Within PET-OMat-S (machine-learned potential), Y₃PdZn₃Ge₂ [P6̄2m] (remark: without LO-TO splitting) is found to have a highest zone-center phonon of 197 cm-1.
Within PET-OMat-S (machine-learned potential), the (110) surface of Ge2SbTe4 [C2/m] (11.6 Å film) is found to have a surface energy of 0.12 J/m2.
Within vdW-DF-C09, Ag_Rh in HfZrMoRh [F4̄3m] (substituted fraction x = 1/8) is found to have a density of states within about 0.4 eV of the Fermi level of 0.785 states/eV per atom.
Within HSE12s, the (110) facet of Fe₅Pt₂PdNi₂ [Pmmm] (film 4.3 angstroms in thickness) (remark: doubtful: it includes the strain energy of another functional's geometry) is found to have a surface energy of 1.52 J/m2.
A sheet of Hf2TiS5Se [Cm] (3 layers) was studied in DFT (LDA), where its computed smallest direct gap equals 0.340 eV.
Within DFT (LDA), YZn₆Ga₂ [P4/mmm] is found to have a density of states within about 0.4 eV of the Fermi level of 0.252 states/eV per atom.
The (110) facet of Ti₂TaIr [P4/mmm] (film 4.4 angstroms in thickness) was studied in DFT-r2SCAN, where its density of states within about 0.2 eV of the Fermi level equals 0.883 states/eV per atom.
Within DFT-r2SCAN, Zr_Ta in TaFe₄Zn [F4̄3m] (substituted fraction x = 1/4) is found to have a density of states within about 0.4 eV of the Fermi level of 0.703 states/eV per atom, a spin polarisation near the Fermi level of -21.62 %, a net spin moment of the cell of 28.71 μB and a largest spin moment on one atom of 2.236 μB.
ordered Mg₂AgIn₀.₅Ga₀.₅S₄ [Amm2] was studied in MN12-SX, where its median energy of the optical transitions equals 7.455 eV.
BaAuAl₂Ge [I4mm] was studied in HSE03, where its density of states within about 0.4 eV of the Fermi level equals 0.278 states/eV per atom.
Zn_Cd in ordered Mg₀.₅Cd₀.₅SnAs₂ [I4̄] (substituted fraction x = 1/8) was studied in DFT-HSE06, where its substitution energy equals -0.18 eV.
The (100) facet of U₂Pd₂In [P4/mbm] (film 7.5 angstroms in thickness) was studied in DFT-PBEsol, where its work function equals 3.72 eV.
Within MACE-MPA-0 (machine-learned potential), CsAgTeS₃ [P2₁/c] is found to have a volume of 31.9 Å³/atom.
The (010) facet of Ba₂SbSnP [P2₁/m] (film 4.6 angstroms in thickness) was studied in DFT-HSE06, where its computed smallest direct gap equals 0.869 eV.
La8Sb3As2S3 [C2/m] was studied in DFT (LDA), where its volume equals 28.5 Å³/atom.
The (110) facet of L10 NiFe [P4/mmm] (film 3.5 angstroms in thickness) was studied in r²SCAN+rVV10, where its computed band gap equals 0.00 eV.
The (112̄0) facet of CsRbPtC₂ [P3m1] (film 11.0 angstroms in thickness) was studied in DFT (LDA), where its electron affinity equals 1.42 eV.
Within r²SCAN+SOC, the (001) facet of SrZnGa₂ [Cmcm] (film 13.4 angstroms in thickness) is found to have a density of states within about 0.2 eV of the Fermi level of 0.436 states/eV per atom.
Within WC, Mo substituting for Cu in Cu [Fm-3m] (1 in 27) is found to have a density of states within about 0.4 eV of the Fermi level of 0.483 states/eV per atom, a spin polarisation near the Fermi level of -0.18 % and a largest spin moment on one atom of 0.458 μB.
ordered Mg₀.₅Hg₀.₅S [Cm] was studied in DFT-r2SCAN, where its volume equals 24.2 Å³/atom.
Neutral Va_N (next to 2 Ti and 4 Zr) in Zr₂Ti₂VN₅ [I4mm] (50-atom supercell) was studied in SG4, where its density of states within about 0.4 eV of the Fermi level equals 0.461 states/eV per atom.
P_O (4-fold site) in fergusonite LuTaO₄ [C2/c] (P doping level: 12.5%) was studied in DFT-r2SCAN, where its lattice constant a equals 6.935 Å, its lattice constant b equals 10.88 Å, its lattice constant c equals 5.241 Å, its mean distance from the doped site to its nearest neighbour equals 2.211 Å and its change in volume per atom equals 7.215 %.
Al substituting for Cd in CdZn2Se3 [I-4m2] (1 in 5) was studied in r²SCAN+D3(BJ)-ATM, where its computed widest gap near the Fermi level equals 1.573 eV and its computed gap between filled and empty levels equals 0.000 eV.
Within DFT-r2SCAN, the (110) facet of Sr₄Mg₃Ag [P4/mmm] (film 8.6 angstroms in thickness) is found to have a surface energy of 0.54 J/m2.